Formula & Space group & System & Theory & Remark & Surface energy [J/m2] \\
\hline
strontium arsenide(100) slab & Immm, No. 71 & 11.4 Å film & r²SCAN+SOC & doubtful: it includes the strain energy of another functional's geometry & 0.8 \\
Mn-Co-Ga compound MnCo5Ga2 & I4/mmm, No. 139 & (100) face, 6.0 Å film & PET-OMat-S (machine-learned potential) & - & 1.7 \\
Zr-Ti-Ga compound Zr2TiGa2 & P4/mbm, No. 127 & (101) face, 11.6 Å film & hybrid DFT (HSE06) & doubtful: it includes the strain energy of another functional's geometry & 2.1 \\
Ir-Zn-Ga compound Ir2ZnGa & P4/mmm, No. 123 & (110) face, 10.6 Å film & hybrid DFT (HSE06) & doubtful: it includes the strain energy of another functional's geometry & 2.1 \\
Ca-Pt-Al compound CaPtAl2 & R3m, No. 160 & (11-20) face, 8.6 Å film & DFT (r2SCAN) & - & 1.2 \\
Co2NiAg & I4/mmm & (100) surface, 3.6 Å film & hybrid DFT (HSE06) & doubtful: it includes the strain energy of another functional's geometry & 1.2 \\
Cd3S2Te(11-20) slab & P3m1, No. 156 & 8.5 Å film & vdW-DF-cx & doubtful: it includes the strain energy of another functional's geometry & 0.4 \\
Pd-In compound Pd2In3 & P-3m1, No. 164 & (11-20) face, 9.1 Å film & MACE-MPA-0 (machine-learned potential) & - & 0.7 \\
In2GaAsSb2 & I-4m2 & (100) surface, 6.6 Å film & MACE-MPA-0 (machine-learned potential) & - & 0.4 \\
Sc4PdNi3 & R-3m & (10-10) surface, 5.2 Å film & HSEsol & doubtful: it includes the strain energy of another functional's geometry & 1.6 \\
Ba-Rh-Au-Zn compound Ba4Rh2AuZn & P-6m2, No. 187 & (11-20) face, 4.5 Å film & DFT (PBEsol) & - & 0.5 \\
rubidium vanadium chloride (RbVCl6) & C2/m, No. 12 & (010) face, 10.3 Å film & DFT (PBEsol) & - & 0.0 \\
Ti-Rh compound TiRh2 & Pnma, No. 62 & (010) face, 8.2 Å film & r²SCAN+SOC & doubtful: it includes the strain energy of another functional's geometry & 2.4 \\
SrRuIrSi2 & I-4m2 & (100) surface, 8.3 Å film & DFT (r2SCAN) & - & 1.9 \\
scandium platinum telluride (Sc6PtTe2) & P-62m, No. 189 & (10-10) face, 20.1 Å film & hybrid DFT (HSE06) & doubtful: it includes the strain energy of another functional's geometry & 0.8 \\
Mg-Pd-Ga compound Mg3Pd3Ga2 & Cmcm, No. 63 & (110) face, 7.7 Å film & HSE12s & doubtful: it includes the strain energy of another functional's geometry & 1.1 \\